At the r2SCAN+rVV10 level, rhombohedral As₁₆Te₃ (space group #166) shows an arsenic 4s occupation number per atom of 1.8, an As 4s-band center vs. E_F (occupied states) of -11.26 eV, an arsenic 4p occupation number per atom of 3.2, an As 4p-band center vs. E_F (occupied states) of -4.27 eV, a tellurium 5s occupation number per atom of 1.9 and a Te 5s-band center vs. E_F (occupied states) of -11.76 eV. At the r2SCAN level, monoclinic Cr₂MnNa₃S₆ (space group #12) shows a manganese 3d occupation number per atom of 5.2, a band center ε_3d − E_VBM of occupied Mn states of -3.59 eV, a chromium 3d occupation number per atom of 4.6, a band center ε_3d − E_VBM of occupied Cr states of -2.61 eV, a sulfur 3p occupation number per atom of 4.9 and a band center ε_3p − E_VBM of occupied S states of -3.23 eV.